DFT results

When a two-dimensional structure of InSbS in C2/m (N = 4 layers) is calculated with HSE06+D3, the IP is 5.4 eV.
We ran r2SCAN+rVV10 on a two-dimensional structure of Bi2ScSbTe6 in Pm (N = 2 layers) (remark: doubtful) and found that its IP is 5.5 eV.